C2 Ta1 Ti1 (#123) by r²SCAN => N(E$_F$) including spin-orbit coupling 0.29 per eV per atom, SOC-corrected cohesive energy 7.75 eV per atom